Relaxed structures from a DFT study of these cases:
- C on O's site with added H near the interface of amorphous SiO2 on amorphous InGaZnO4
- C on O's site near the interface of amorphous SiO2 on amorphous InGaZnO4

They can include metastable forms and reference structures, such as a clean host or a free molecule. Learned potentials proposed many of the starting structures, and made any amorphous part.

A periodic cell (CGa20HIn20O149Si35Zn20, charge +2, net moment 1 μB), relaxed in r2SCAN:
246
Lattice="11 0 0 0 11 0 0 0 26.3236" pbc="T T T"
O 6.923 4.569 0.042
Si 9.349 10.108 0.077
O 4.737 10.315 0.061
O 7.661 10.035 0.207
O 9.871 0.568 0.368
O 6.739 1.933 0.433
Zn 8.89 2.123 0.393
Zn 0.522 5.823 0.431
O 4.654 3.812 0.539
O 1.587 7.518 0.527
O 2.104 2.534 0.619
Ga 6.263 0.188 0.688
O 2.099 10.428 0.78
O 9.639 6.057 0.944
In 5.466 5.836 0.969
O 6.727 7.488 1.139
O 10.044 9.086 1.151
Zn 2.998 3.917 1.828
Ga 0.896 8.808 1.845
O 9.091 3.315 1.904
In 8.727 7.593 1.861
In 1.822 1.06 2.085
O 1.078 4.803 2.098
O 5.971 10.863 2.458
Zn 4.508 9.481 2.625
Ga 10.656 3.718 2.718
O 4.251 5.473 2.658
O 2.629 8.543 2.859
Zn 7.78 2.619 3.042
O 5.939 2.959 3.131
O 10.887 7.601 3.109
O 0.644 10.369 3.059
O 0.453 2.163 3.286
O 3.112 2.56 3.255
O 3.44 10.984 3.357
O 8.126 8.664 3.551
O 6.958 5.684 3.739
Zn 0.733 5.975 3.712
Zn 3.604 7.049 3.65
Zn 7.446 10.44 3.71
Ga 5.474 4.588 3.814
In 4.961 1.312 3.924
O 8.45 1.085 4.005
Ga 2.123 9.96 4.128
O 5.059 8.317 4.222
O 10.215 4.672 4.324
In 10.49 0.736 4.495
Zn 6.797 7.496 4.538
In 9.854 8.279 4.811
Ga 2.342 2.3 4.93
O 2.304 6.215 4.86
O 6.247 0.074 5.204
O 1.547 0.659 5.302
In 8.297 5.037 5.286
O 4.706 4.796 5.479
O 7.101 3.367 5.64
O 4.047 2.011 5.732
O 1.969 9.118 5.708
O 9.882 10.111 5.679
O 8.381 7.06 5.769
Zn 5.216 9.494 5.829
O 1.631 3.704 5.894
Zn 10.713 3.792 6.133
In 7.79 1.406 6.187
O 9.962 1.998 6.164
Ga 2.994 4.931 6.231
O 0.035 7.142 6.201
Ga 1.828 7.427 6.255
Ga 5.519 3.662 6.792
O 5.952 8.15 7.1
O 3.973 10.309 7.09
In 1.665 10.644 7.175
O 9.32 4.869 7.25
Ga 4.306 1.103 7.394
O 3.016 6.518 7.352
O 5.938 1.928 7.513
Ga 9.805 6.709 7.522
Zn 9.622 10.1 7.6
O 3.717 3.961 7.738
O 6.375 5 7.848
O 7.636 10.682 7.815
Zn 5.118 6.546 7.869
Ga 7.3 8.832 8.091
O 2.629 1.309 8.198
Zn 10.315 1.86 8.19
O 9.069 8.289 8.188
O 8.399 2.256 8.279
O 0.035 0.082 8.376
Ga 7.786 4.006 8.623
O 1.937 8.921 8.562
Ga 2.417 3.062 8.692
O 0.557 3.336 8.826
O 0.117 6.326 8.866
Ga 6.845 1.09 9.068
In 3.948 9.605 9.111
In 2.131 6.896 9.437
O 4.983 0.433 9.462
O 4.414 7.572 9.516
Ga 10.682 4.754 9.679
O 6.644 3.036 9.904
O 7.012 8.646 9.94
O 8.811 4.855 9.966
Zn 1 9.639 10.163
O 3.235 3.02 10.418
O 7.704 0.452 10.601
Zn 5.11 3.692 10.88
Ga 5.666 7.829 10.857
O 2.845 10.148 10.906
In 8.539 9.572 11.045
O 10.468 10.304 11.022
In 3.569 1.042 11.129
O 1.472 7.942 11.244
O 0.389 4.849 11.407
H 4.195 6.014 11.429
O 9.77 2.319 11.54
Ga 8.066 5.657 11.507
O 6.239 6.197 11.505
In 7.714 2.288 11.577
Zn 1.874 3.638 11.688
C 5.01 5.4 11.846
O 9.063 7.144 11.831
Ga 10.765 0.85 11.998
O 1.436 1.667 12.068
O 5.625 2.006 12.11
O 4.919 8.727 12.227
In 0.329 6.779 12.521
O 7.917 4.196 12.65
Zn 10.179 3.809 12.718
In 2.854 8.841 12.841
O 7.766 9.489 12.971
O 4.851 5.391 13.245
O 3.669 0.935 13.302
O 2.442 6.676 13.381
O 2.574 4.005 13.485
O 10.082 0.04 13.588
Si 5.2 1.397 13.592
Zn 8.666 7.876 13.662
Ga 5.905 9.2 13.739
O 10.239 5.478 13.774
O 10.559 8.329 13.804
O 6.112 0.089 13.884
Si 3.31 5.403 13.943
O 1.506 10.104 13.851
Zn 8.085 0.123 14.071
In 1.992 1.959 14.163
O 10.931 2.7 14.215
Si 10.985 9.822 14.274
O 8.29 2.063 14.352
In 6.88 3.804 14.505
O 6.85 7.757 14.547
O 5.34 2.533 14.689
O 4.198 9.119 14.662
Si 9.653 2.5 15.176
Si 9.9 5.448 15.352
O 3.579 5.517 15.525
O 9.172 4.006 15.674
O 6.527 5.323 15.708
O 8.826 6.637 15.657
Si 7.174 6.762 15.8
O 10.503 9.948 15.837
O 2.189 1.992 16.133
O 0.266 5.604 16.151
Si 4.148 9.621 16.217
O 9.968 1.491 16.378
O 5.498 10.502 16.393
O 8.037 10.775 16.492
O 2.848 10.485 16.599
Si 9.654 10.944 16.782
O 4.547 3.641 17.089
Si 3.76 5.037 17.065
O 6.761 7.461 17.179
O 4.284 8.401 17.249
Si 6.638 0.124 17.325
Si 2.564 0.946 17.28
O 6.417 1.727 17.461
O 2.267 4.918 17.706
Si 0.762 5.494 17.683
Si 5.07 2.464 18.042
O 4.638 6.022 18.013
Si 5.358 7.46 18.003
O 3.895 1.358 18.128
O 1.363 0.838 18.349
O 0.701 7.005 18.267
O 10.002 10.702 18.321
O 10.714 4.54 18.47
O 6.633 10.459 18.792
Si 10.989 0.698 19.161
O 10.155 2.076 19.285
O 5.453 3.078 19.49
O 5.819 8.028 19.454
O 2.694 8.133 19.622
Si 10.418 3.591 19.749
Si 1.244 7.42 19.723
Si 5.975 9.573 19.977
O 3.185 4.033 20.429
O 4.447 9.971 20.36
O 0.256 8.45 20.483
O 0.293 0.09 20.611
O 9.15 4.15 20.61
O 1.4 6.054 20.561
O 0.722 3.538 20.687
Si 4.756 3.858 20.712
O 5.33 5.363 20.914
Si 3.41 8.852 20.893
Si 1.839 4.604 21.091
O 6.824 9.77 21.319
Si 0.685 9.738 21.388
O 2.264 9.626 21.727
O 4.078 7.667 21.789
O 4.956 3.012 22.072
Si 5.059 6.424 22.105
Si 8.839 4.003 22.192
O 7.551 3.076 22.451
O 6.504 7.019 22.454
O 1.98 4.767 22.686
O 8.933 8.059 22.817
O 10.928 9.752 22.794
Si 6.846 10.401 22.824
O 6.151 0.858 22.892
O 10.188 3.449 22.887
O 8.569 5.434 22.949
Si 6.155 2.457 22.994
O 8.432 10.644 23.119
Si 7.901 6.896 23.206
O 4.433 5.585 23.374
Si 9.491 9.466 23.415
Si 2.984 5.051 23.902
O 6.169 9.427 23.9
O 5.86 2.924 24.523
Si 10.585 3.449 24.453
O 0.743 2.348 24.69
O 3.023 3.648 24.725
O 2.419 6.287 24.813
O 7.644 6.914 24.822
O 9.687 9.369 25.007
O 2.976 0.896 25.073
O 10.918 4.921 25.093
O 2.86 9.064 25.051
O 9.125 3.181 25.168
Si 2.236 2.35 25.331
In 8.741 5.254 25.626
In 6.263 8.443 25.642
Si 2.805 7.574 25.729
Si 3.152 10.464 25.856
Si 5.974 3.257 26.093
O 4.356 7.32 26.236

A periodic cell (CGa20HIn20O149Si35Zn20, charge +1), relaxed in r2SCAN:
246
Lattice="11 0 0 0 11 0 0 0 26.3236" pbc="T T T"
Si 9.328 10.099 0.107
O 4.747 10.297 0.088
O 7.634 9.979 0.181
O 6.731 1.905 0.424
O 9.774 0.567 0.462
O 1.56 7.488 0.514
Zn 8.849 2.165 0.615
O 4.649 3.762 0.582
Zn 0.459 5.8 0.566
Ga 6.291 0.166 0.724
O 2.167 2.514 0.728
O 2.089 10.425 0.811
In 5.413 5.812 0.906
O 9.553 6.041 0.984
O 6.633 7.496 1.163
O 10.016 9.055 1.175
In 8.634 7.591 1.875
Ga 0.936 8.755 1.874
Zn 3.021 3.892 1.955
In 1.911 1.018 2.188
O 9.073 3.254 2.19
O 1.088 4.757 2.187
O 6.075 10.801 2.493
O 4.323 5.432 2.671
Zn 4.642 9.394 2.671
O 2.746 8.48 2.817
Ga 10.718 3.637 2.86
O 10.998 7.514 3.085
O 0.759 10.267 3.149
O 6.023 2.865 3.159
O 0.493 2.05 3.339
O 3.53 10.956 3.317
O 3.181 2.571 3.441
Zn 7.883 2.509 3.47
Zn 3.7 7.017 3.716
O 8.181 8.56 3.662
Ga 5.577 4.536 3.763
Zn 7.428 10.303 3.85
O 7.04 5.652 3.905
Zn 0.836 5.94 3.862
In 5.065 1.219 3.991
Ga 2.283 9.849 4.137
O 8.583 0.836 4.218
O 5.159 8.248 4.259
O 10.399 4.566 4.498
In 10.672 0.626 4.64
Zn 6.855 7.434 4.844
In 9.977 8.207 4.775
O 2.444 6.19 4.936
Ga 2.596 2.234 5.155
O 6.19 10.901 5.281
O 1.784 0.593 5.399
O 4.801 4.622 5.442
In 8.425 4.969 5.363
O 7.334 3.157 5.536
O 2.686 9.038 5.709
O 10.557 9.873 5.775
O 4.301 1.918 5.919
O 8.598 6.991 5.86
Zn 5.045 9.341 5.963
O 0.187 7.034 6.106
In 7.966 1.246 6.322
O 10.15 1.898 6.279
O 1.924 3.583 6.292
Zn 10.899 3.695 6.303
Ga 3.194 5.025 6.257
Ga 1.899 7.543 6.467
Ga 5.691 3.499 6.676
O 6.219 7.982 6.966
In 2.019 10.538 7.242
O 9.478 4.806 7.275
O 2.926 6.36 7.478
Ga 9.975 6.674 7.496
O 8.18 10.575 7.539
O 6.202 1.84 7.601
O 6.676 4.875 7.599
O 4.265 10.178 7.595
Ga 4.551 1.006 7.672
Zn 10.052 9.851 7.657
O 4.085 3.897 7.903
Ga 7.498 8.902 7.915
O 1.548 8.678 8.132
O 2.778 1.312 8.231
Zn 10.416 1.691 8.298
Zn 5.84 6.561 8.297
O 9.186 8.166 8.307
O 8.562 2.233 8.431
Ga 2.392 3.097 8.354
O 0.347 0.033 8.457
Ga 8.057 4.044 8.559
O 0.571 3.304 8.694
O 0.315 6.227 8.811
Ga 6.975 1.418 9.373
In 2.177 7.098 9.358
O 4.263 7.556 9.502
O 6.785 9.253 9.599
O 5.065 0.838 9.682
Zn 4.921 3.567 9.725
Ga 10.829 4.691 9.678
In 4.714 9.677 9.726
O 6.749 3.286 9.912
O 9.005 4.883 9.936
Zn 0.945 9.746 10.001
O 3.08 3.191 10.208
O 6.587 6.473 10.17
O 2.833 10.181 10.665
O 10.31 10.341 10.834
O 7.774 0.73 10.882
In 3.072 1.212 10.899
In 8.368 9.615 10.918
Ga 5.067 7.001 11.12
O 1.441 8.044 11.127
Ga 8.016 5.901 11.175
O 0.669 5.039 11.289
O 9.84 2.615 11.444
Zn 2.554 4.595 11.522
H 5.055 4.643 11.601
O 9.046 7.347 11.672
Ga 10.531 0.93 11.782
In 7.81 2.747 11.801
O 1.251 1.582 11.933
C 4.331 5.413 11.915
O 4.83 8.684 11.975
O 5.787 2.516 12.38
In 0.16 6.94 12.375
O 7.518 4.742 12.527
Zn 10.864 3.832 12.659
In 2.728 8.933 12.758
O 7.614 9.475 12.853
O 3.62 1.126 12.957
O 9.915 0.087 13.377
O 4.425 5.421 13.379
Si 5.109 1.521 13.502
O 2.159 4.144 13.52
O 2.157 6.845 13.467
Ga 5.787 9.231 13.538
O 5.943 0.132 13.65
O 10.265 5.498 13.633
Zn 8.543 7.904 13.579
Zn 7.915 0.252 13.683
O 10.444 8.431 13.713
O 1.381 10.232 13.738
In 1.879 1.901 13.976
O 8.175 2.166 14.004
In 6.111 4.077 14.058
Si 2.885 5.512 14.075
Si 10.84 9.942 14.134
O 10.845 2.628 14.167
O 6.608 7.723 14.366
O 4.075 9.202 14.49
O 5.057 2.455 14.796
Si 9.446 2.567 14.975
Si 9.772 5.47 15.175
O 8.653 6.669 15.37
O 9.065 4.058 15.502
O 6.365 5.297 15.6
O 3.241 5.612 15.629
Si 6.992 6.742 15.619
O 10.373 10.101 15.69
O 2.128 1.974 15.945
O 0.039 5.666 16.146
Si 4.034 9.652 16.076
O 9.637 1.583 16.236
O 5.364 10.544 16.271
O 2.719 10.474 16.497
O 7.872 10.747 16.459
Si 9.469 0.03 16.657
O 6.631 7.418 17.036
Si 2.452 0.965 17.13
O 4.344 3.709 17.109
Si 3.52 5.075 17.136
O 4.185 8.398 17.068
Si 6.486 0.16 17.239
O 6.277 1.761 17.384
Si 0.526 5.499 17.675
O 2.031 4.905 17.775
Si 5.238 7.476 17.879
O 3.764 1.363 18.016
Si 4.93 2.483 17.963
O 4.438 6.083 18.016
O 1.227 0.927 18.181
O 9.889 10.766 18.183
O 0.515 6.996 18.296
O 10.498 4.553 18.497
O 6.442 10.522 18.725
Si 10.897 0.709 19.044
O 10.051 2.065 19.296
O 5.712 8.068 19.318
O 5.328 3.04 19.439
O 2.569 8.103 19.598
Si 1.119 7.386 19.731
Si 10.302 3.576 19.773
Si 5.844 9.593 19.899
O 4.317 9.953 20.325
O 3.113 4.024 20.436
O 0.284 0.037 20.451
O 0.133 8.407 20.504
O 1.313 6.04 20.593
O 0.637 3.527 20.672
Si 4.69 3.833 20.679
O 9.082 4.108 20.72
O 5.28 5.336 20.869
Si 3.31 8.812 20.861
Si 1.759 4.58 21.092
Si 0.595 9.73 21.332
O 6.703 9.758 21.252
O 4.042 7.64 21.729
O 2.163 9.563 21.719
O 4.931 3.002 22.045
Si 5.015 6.392 22.066
Si 8.803 3.955 22.304
O 6.477 6.954 22.428
O 7.516 3.029 22.563
O 1.914 4.698 22.692
O 10.807 9.841 22.716
Si 6.727 10.354 22.776
O 6.048 0.82 22.867
O 8.898 8.034 22.866
Si 6.082 2.417 23.008
O 10.147 3.408 23.015
O 8.531 5.399 23.066
O 8.304 10.595 23.107
Si 7.845 6.881 23.239
O 4.372 5.556 23.329
Si 9.423 9.481 23.415
O 6.054 9.362 23.84
Si 2.92 5.052 23.889
O 5.752 2.861 24.537
Si 10.572 3.426 24.582
O 2.36 6.34 24.72
O 0.742 2.34 24.826
O 2.973 3.696 24.794
O 7.566 6.931 24.85
O 9.705 9.443 24.999
O 2.997 0.919 25.139
O 2.838 9.085 25.073
O 10.911 4.919 25.173
O 9.139 3.163 25.339
Si 2.252 2.367 25.43
In 8.712 5.264 25.62
In 6.181 8.462 25.638
Si 2.755 7.571 25.697
Si 3.151 10.469 25.9
Si 5.948 3.212 26.098
O 4.309 7.281 26.178
O 6.881 4.552 26.309

A periodic cell (CGa20HIn20O149Si35Zn20, charge +1), relaxed in r2SCAN:
246
Lattice="11 0 0 0 11 0 0 0 26.3236" pbc="T T T"
O 6.878 4.551 0.006
Si 9.325 10.102 0.1
O 7.63 9.991 0.176
O 4.728 10.305 0.161
O 9.774 0.569 0.456
O 6.735 1.913 0.471
O 1.568 7.496 0.546
O 4.646 3.771 0.61
Zn 0.474 5.81 0.576
Zn 8.852 2.163 0.655
O 2.141 2.538 0.75
Ga 6.294 0.171 0.756
O 2.055 10.435 0.833
In 5.438 5.822 0.936
O 9.577 6.045 1.032
O 6.703 7.476 1.18
O 10.016 9.06 1.169
Ga 0.921 8.803 1.892
Zn 3.036 3.92 1.965
In 8.687 7.594 1.974
In 1.88 1.052 2.208
O 9.087 3.262 2.216
O 1.098 4.799 2.223
O 6.085 10.839 2.527
O 4.345 5.47 2.695
Zn 4.608 9.456 2.671
Ga 10.71 3.696 2.902
O 2.67 8.519 2.862
O 10.928 7.575 3.136
O 6.052 2.938 3.196
O 0.726 10.343 3.158
O 3.505 10.987 3.317
O 0.516 2.128 3.416
O 3.211 2.591 3.421
Zn 7.898 2.558 3.521
Zn 3.673 7.051 3.705
O 8.179 8.606 3.746
Ga 5.618 4.609 3.808
Zn 0.823 6.005 3.866
Zn 7.395 10.352 3.943
In 5.04 1.286 3.975
O 7.091 5.733 3.953
O 5.129 8.288 4.218
Ga 2.241 9.911 4.17
O 8.577 0.882 4.274
O 10.343 4.67 4.51
In 10.668 0.677 4.688
Zn 6.809 7.489 4.869
In 9.962 8.278 4.871
O 2.416 6.277 4.961
Ga 2.58 2.319 5.132
O 6.087 10.958 5.295
O 1.817 0.658 5.408
O 4.837 4.758 5.457
In 8.401 5.063 5.478
O 7.319 3.243 5.61
O 2.71 9.094 5.738
O 10.822 9.881 5.799
O 4.3 2.012 5.921
Zn 4.963 9.374 5.923
O 8.588 7.103 6.037
O 1.875 3.677 6.17
O 0.162 7.095 6.208
O 10.145 1.986 6.296
Zn 10.917 3.782 6.267
Ga 3.186 5.077 6.285
In 7.953 1.345 6.381
Ga 1.889 7.6 6.457
Ga 5.629 3.595 6.758
O 6.15 7.985 6.926
O 8.319 10.405 7.011
In 2.027 10.611 7.242
O 9.505 4.849 7.356
O 2.857 6.442 7.503
Ga 4.574 1.048 7.606
Ga 9.977 6.739 7.609
Zn 10.107 9.933 7.633
O 4.262 10.228 7.592
O 6.195 1.893 7.677
O 6.705 4.939 7.658
Ga 7.519 8.925 7.708
O 4.006 4.069 7.767
O 1.561 8.763 8.222
O 2.84 1.378 8.277
Zn 10.472 1.826 8.285
Zn 5.816 6.571 8.326
Ga 2.531 3.196 8.441
O 0.359 0.144 8.454
O 8.553 2.189 8.476
O 9.166 8.26 8.469
Ga 8.043 4.016 8.589
O 0.679 3.394 8.7
O 0.271 6.349 8.976
In 2.229 7.147 9.402
O 6.9 9.558 9.357
Ga 6.881 1.446 9.532
O 4.359 7.522 9.491
Ga 10.861 4.712 9.704
In 4.814 9.65 9.652
O 5.106 0.772 9.768
Zn 0.981 9.76 9.919
O 6.783 3.316 9.977
O 9.022 4.818 9.991
O 3.199 3.218 10.232
O 6.755 6.782 10.259
O 2.866 10.194 10.532
In 8.515 9.114 10.628
In 3.139 1.237 10.725
O 10.316 10.187 10.748
Zn 5.184 3.858 10.897
O 7.907 0.837 10.996
Ga 8.057 5.893 11.187
Ga 5.108 7 11.167
O 0.716 5.044 11.318
O 1.671 8.029 11.326
O 10.062 2.619 11.365
Zn 2.591 4.605 11.438
Ga 10.542 0.839 11.604
O 9.207 7.259 11.645
In 8.042 2.862 11.72
O 1.317 1.319 11.841
C 4.367 5.383 11.871
O 4.866 8.759 11.897
O 5.79 2.448 12.285
In 0.23 6.933 12.374
O 7.559 4.746 12.53
O 7.619 9.305 12.538
In 2.872 9.512 12.598
Zn 0.043 3.781 12.702
H 2.766 6.743 12.709
O 3.683 0.855 12.863
Zn 7.924 0.243 12.962
O 9.904 0.07 13.244
O 4.532 5.193 13.347
Si 5.145 1.413 13.407
O 2.247 3.852 13.438
O 2.27 6.516 13.522
Ga 5.865 9.205 13.455
O 6.067 0.077 13.562
O 10.378 5.465 13.641
Zn 8.603 7.954 13.562
O 10.509 8.442 13.682
O 1.364 10.351 13.826
In 1.844 1.631 13.915
O 8.156 2.192 13.859
In 6.304 3.897 14.109
Si 3.039 5.116 14.083
Si 10.8 9.98 14.093
O 10.857 2.528 14.157
O 6.699 7.786 14.386
O 4.093 9.228 14.404
O 5.069 2.348 14.701
Si 9.412 2.503 14.89
Si 9.805 5.413 15.153
O 8.698 6.628 15.329
O 9.043 4.012 15.405
O 6.374 5.296 15.513
O 3.26 5.338 15.627
Si 7.039 6.722 15.593
O 10.296 10.105 15.625
O 2.261 1.877 15.852
Si 4.047 9.6 16.019
O 9.499 1.545 16.177
O 0.042 5.545 16.169
O 5.346 10.523 16.251
O 2.721 10.377 16.499
O 7.84 10.62 16.565
Si 9.406 10.996 16.639
O 4.23 8.296 16.94
O 6.672 7.334 17.039
Si 2.486 0.896 17.087
O 4.385 3.615 17.182
Si 3.534 4.959 17.18
Si 6.457 0.094 17.262
O 6.285 1.702 17.413
Si 0.524 5.408 17.702
O 2.04 4.835 17.811
Si 5.252 7.414 17.837
O 3.77 1.263 18.029
Si 4.939 2.379 18.035
O 4.442 6.027 17.989
O 1.218 0.954 18.082
O 9.929 10.732 18.134
O 0.485 6.916 18.292
O 10.509 4.462 18.531
O 6.344 10.491 18.758
Si 10.938 0.661 18.998
O 10.073 1.987 19.329
O 5.667 8.027 19.285
O 5.306 2.919 19.521
O 2.523 8.029 19.595
Si 1.068 7.321 19.732
Si 10.31 3.496 19.817
Si 5.776 9.537 19.916
O 4.248 9.876 20.346
O 0.398 10.954 20.364
O 3.109 4.012 20.467
O 0.078 8.347 20.493
O 1.254 5.98 20.602
O 0.641 3.463 20.725
Si 4.677 3.768 20.733
O 9.072 4.021 20.738
O 5.314 5.255 20.902
Si 3.264 8.714 20.873
Si 1.745 4.544 21.129
Si 0.574 9.667 21.309
O 6.63 9.705 21.273
O 4.024 7.543 21.709
O 2.115 9.425 21.76
O 4.883 2.959 22.113
Si 5.027 6.331 22.08
Si 8.779 3.91 22.325
O 6.473 6.936 22.434
O 7.485 2.99 22.59
O 1.915 4.704 22.723
O 10.742 9.868 22.654
Si 6.671 10.31 22.796
O 6.003 0.781 22.898
O 8.894 8.008 22.87
O 10.123 3.377 23.047
O 8.517 5.37 23.042
Si 6.056 2.376 23.054
O 8.249 10.559 23.11
Si 7.846 6.848 23.24
O 4.387 5.519 23.357
Si 9.393 9.47 23.404
Si 2.928 5.044 23.921
O 6.008 9.323 23.871
O 5.745 2.825 24.583
Si 10.56 3.427 24.61
O 0.734 2.342 24.845
O 2.972 3.687 24.819
O 2.389 6.338 24.758
O 7.575 6.904 24.851
O 9.702 9.454 24.985
O 2.846 9.087 25.11
O 2.991 0.921 25.177
O 10.908 4.926 25.186
O 9.135 3.176 25.383
Si 2.24 2.368 25.456
In 8.717 5.274 25.681
Si 2.771 7.575 25.737
In 6.217 8.446 25.672
Si 3.141 10.472 25.942
Si 5.945 3.209 26.137
O 4.326 7.296 26.227

A periodic cell (CGa20HIn20O149Si35Zn20, charge +1), relaxed in r2SCAN:
246
Lattice="11 0 0 0 11 0 0 0 26.3236" pbc="T T T"
O 6.887 4.54 0.004
Si 9.311 10.096 0.055
O 4.713 10.315 0.108
O 7.619 10.003 0.177
O 9.798 0.572 0.299
O 6.738 1.909 0.48
Zn 8.85 2.138 0.545
Zn 0.48 5.83 0.458
O 1.568 7.516 0.514
O 4.639 3.768 0.568
Ga 6.262 0.171 0.729
O 2.135 2.538 0.697
O 2.046 10.445 0.809
In 5.432 5.816 0.897
O 9.592 6.078 0.951
O 6.706 7.46 1.116
O 10.013 9.108 1.158
Ga 0.907 8.835 1.849
Zn 3.013 3.926 1.923
In 8.684 7.605 1.904
O 9.053 3.297 2.061
O 1.074 4.794 2.092
In 1.862 1.076 2.164
O 6.019 10.872 2.502
O 4.311 5.484 2.64
Zn 4.571 9.504 2.676
Ga 10.67 3.71 2.769
O 2.655 8.572 2.834
O 5.968 2.973 3.133
O 10.903 7.618 3.07
O 0.675 10.357 3.156
O 3.475 0.042 3.332
O 0.456 2.141 3.307
O 3.141 2.609 3.398
Zn 7.827 2.644 3.352
Zn 3.682 7.083 3.602
O 8.119 8.663 3.616
Zn 0.748 6 3.7
Ga 5.569 4.635 3.787
Zn 7.425 10.433 3.82
O 7.015 5.772 3.883
In 5.007 1.343 4.001
Ga 2.205 9.975 4.14
O 8.513 1.019 4.156
O 5.077 8.348 4.239
O 10.289 4.697 4.35
In 10.586 0.765 4.623
O 2.37 6.219 4.763
Zn 6.819 7.558 4.806
In 9.902 8.356 4.769
Ga 2.471 2.301 5.102
O 6.199 0.054 5.267
O 1.663 0.657 5.428
O 4.769 4.745 5.439
In 8.373 5.071 5.388
O 7.229 3.319 5.536
O 2.541 9.175 5.721
O 8.576 7.088 5.844
O 10.076 10.11 5.768
O 4.15 1.967 5.909
Zn 5.054 9.502 5.911
O 1.748 3.716 6.03
O 0.157 7.272 6.096
Ga 1.925 7.526 6.1
O 10.069 2.068 6.241
Zn 10.826 3.872 6.161
Ga 3.092 5.005 6.206
In 7.903 1.412 6.279
Ga 5.606 3.677 6.758
O 6.254 8.163 6.84
O 9.518 4.936 7.228
O 2.974 6.559 7.229
In 2.01 10.661 7.304
Ga 9.932 6.812 7.45
O 4.209 10.316 7.501
O 6.122 2.035 7.578
Ga 4.52 1.139 7.658
O 6.616 5.017 7.688
Zn 9.934 10.141 7.704
O 3.869 4.108 7.764
O 7.884 10.867 7.799
Ga 7.479 9.017 7.926
Zn 5.649 6.65 8.046
Zn 10.468 2.017 8.249
O 9.201 8.387 8.196
O 0.285 0.276 8.418
O 8.549 2.372 8.412
O 1.598 8.915 8.402
O 2.828 1.467 8.464
Ga 2.535 3.287 8.707
Ga 7.825 4.051 8.761
O 0.203 6.42 8.816
O 0.688 3.498 8.947
In 2.247 7.074 9.106
Ga 7.074 1.275 9.216
O 4.551 7.621 9.254
O 5.18 0.711 9.612
In 4.817 9.646 9.615
Ga 10.709 4.938 9.722
O 6.859 9.001 9.658
O 8.847 5.034 9.949
Zn 0.973 9.884 9.937
O 6.691 3.155 10.034
O 3.265 3.35 10.504
O 2.901 10.225 10.671
O 7.788 0.515 10.778
In 3.38 1.244 10.825
O 5.998 5.815 10.799
O 10.397 10.227 10.913
In 8.392 9.439 11.027
Zn 5.124 4 11.12
Ga 4.676 7.051 11.126
C 2.729 6.829 11.164
Ga 7.776 5.775 11.346
O 9.721 2.473 11.421
O 0.328 4.979 11.492
H 2.471 5.861 11.57
Zn 1.664 3.576 11.693
O 8.659 7.318 11.691
Ga 10.557 0.879 11.757
O 1.313 1.587 11.825
In 7.677 2.363 11.792
O 1.912 7.889 11.766
O 4.965 8.739 11.967
O 5.583 2.257 12.252
O 7.733 4.388 12.629
Zn 10.011 3.953 12.671
In 2.989 9.515 12.752
In 0.564 6.712 12.902
O 3.584 0.778 13.019
O 4.593 4.94 13.048
O 7.765 9.448 13.065
O 9.95 0.097 13.406
Si 5.056 1.34 13.528
O 2.391 3.636 13.503
Zn 8.648 7.753 13.614
O 10.554 8.409 13.644
Ga 5.924 9.093 13.562
O 5.973 0.021 13.694
O 10.016 5.608 13.769
O 2.279 6.262 13.843
O 1.379 10.39 13.837
Zn 7.938 0.142 14.003
Si 3.214 4.978 13.974
In 1.736 1.685 14.06
O 8.118 2.079 14.135
O 10.756 2.7 14.092
Si 10.85 9.927 14.127
In 6.163 3.982 14.171
O 6.682 7.546 14.376
O 4.161 9.094 14.519
O 5.095 2.325 14.775
Si 9.442 2.52 15.024
Si 9.723 5.43 15.36
O 3.715 5.038 15.511
O 9.063 3.983 15.637
O 6.524 5.187 15.703
Si 7.041 6.675 15.712
O 8.706 6.674 15.667
O 10.38 9.984 15.69
O 2.138 1.859 16.021
O 0.107 5.568 16.144
Si 4.076 9.526 16.104
O 9.755 1.49 16.229
O 5.42 10.395 16.324
O 7.924 10.691 16.396
O 2.762 10.369 16.472
Si 9.526 10.948 16.661
Si 3.688 4.844 17.099
O 6.599 7.416 17.065
O 4.147 8.286 17.118
Si 2.492 0.825 17.18
O 4.487 3.493 17.326
Si 6.556 10.992 17.275
O 6.345 1.572 17.524
O 2.151 4.803 17.637
Si 0.658 5.407 17.649
Si 5.218 7.371 17.915
O 4.504 5.939 17.979
O 3.807 1.152 18.097
Si 4.998 2.247 18.15
O 1.274 0.728 18.236
O 0.641 6.913 18.249
O 9.889 10.68 18.194
O 10.632 4.475 18.495
O 6.585 10.282 18.721
Si 10.914 0.604 19.068
O 10.121 1.996 19.262
O 5.685 7.92 19.377
O 5.375 2.771 19.642
O 2.631 8.067 19.575
Si 1.203 7.313 19.697
Si 10.352 3.505 19.76
Si 5.903 9.45 19.924
O 4.391 9.889 20.33
O 3.114 3.855 20.434
O 1.419 5.949 20.52
O 0.2 8.306 20.488
O 0.222 10.942 20.495
O 0.64 3.466 20.722
O 9.085 4.02 20.651
Si 4.679 3.692 20.763
O 5.237 5.217 20.892
Si 3.353 8.767 20.853
Si 1.796 4.499 21.091
Si 0.619 9.632 21.339
O 6.757 9.663 21.267
O 4.034 7.573 21.73
O 2.201 9.534 21.688
Si 5.015 6.327 22.055
O 4.863 2.95 22.183
Si 8.787 3.906 22.24
O 6.479 6.91 22.354
O 7.485 2.999 22.51
O 1.958 4.703 22.68
O 10.861 9.698 22.744
O 8.888 7.981 22.809
Si 6.777 10.307 22.772
O 6.089 0.768 22.854
Si 6.092 2.361 23.042
O 10.126 3.362 22.963
O 8.53 5.36 22.959
O 8.361 10.556 23.072
Si 7.841 6.822 23.175
O 4.404 5.545 23.366
Si 9.436 9.4 23.393
O 6.101 9.327 23.843
Si 2.943 5.047 23.899
Si 10.551 3.43 24.526
O 5.809 2.789 24.579
O 2.377 6.33 24.742
O 0.731 2.357 24.781
O 2.982 3.684 24.785
O 7.555 6.863 24.784
O 9.644 9.335 24.987
O 2.969 0.916 25.128
O 10.889 4.933 25.096
O 2.833 9.093 25.073
O 9.12 3.179 25.289
Si 2.231 2.37 25.405
In 8.707 5.263 25.635
In 6.232 8.433 25.632
Si 2.77 7.581 25.704
Si 3.126 10.477 25.904
Si 5.956 3.202 26.129
O 4.325 7.301 26.188
